We ran r2SCAN+rVV10 on the (110) surface of CdGaSbSe (Pca21) and found that its E_surf is 0.50 J/m².
We ran G0W0 from r2SCAN, before the exciton on Bi2O6Te (Cmce, orthorhombic) and found that its one-shot GW bandgap before subtracting the exciton binding energy is 3.47 eV.
When O12P4Ti (Pbcn, orthorhombic) (NM calculation) is calculated with r²SCAN, the E_f is -2.43 eV/atom.
We ran r²SCAN on interstitial N in MnCo7 (Fm-3m) and found that its interstitial nitrogen binding energy is -0.53 eV, its ΔV on adding one N atom is 6.2 Å^3 and its ΔM_tot of the cell on adding one N atom is -1.2 Bohr magnetons.